Calculated properties

[r2SCAN meta-GGA] LiWSbO6 (space group Pna21): formation enthalpy = -1.89 eV atom⁻¹
[r2SCAN meta-GGA] BaPt2Ga3 (space group No. 63), neutral missing gallium atom (VGa), in the gallium-rich limit: defect formation energy = 1.14 eV
[r2SCAN meta-GGA] MAX-phase Hf2SnN, neutral missing nitrogen atom (VN), in the nitrogen-rich limit: defect formation energy = 3.26 eV
[r2SCAN+rVV10] Ag4P2S7 (space group C2/c): modulus of rigidity (G) = 16 GPa, Young's modulus = 43 GPa
[r2SCAN meta-GGA] Ni3PtGe4 (space group No. 11), (012) slab, non-spin-polarized: vacuum work function = 4.78 eV
[r2SCAN+rVV10] MgRhSn4 (space group I4/mcm): magnetic moment = 0.00 Bohr magnetons per atom
[r2SCAN meta-GGA] boron suboxide (space group No. 166): incompressibility = 237 GPa [measured: bulk modulus = 180 GPa]
[r2SCAN meta-GGA] Nb3Al2 (space group No. 127), (211) slab: vacuum work function = 4.40 eV